compound & case & method & remark & ²⁵Mg principal hyperfine coupling constant of smallest magnitude [MHz] & principal value of A(²⁵Mg) with the second-largest magnitude [MHz] & largest-magnitude ²⁵Mg A-tensor eigenvalue [MHz] \\
\hline
rocksalt magnesium monoxide & point defect Ga$_{\mathrm{Mg}}$, charge 0, spin 1/2, about Oh symmetry, nucleus: Mg with 6 O at 2.10 Å, 5.95 Å from the atom with the most spin, mean of 12 alike & DFT-HSE06 & this charge is never the stable one; the isotropic part lacks core polarization & -0.96 & -0.96 & -1.02 \\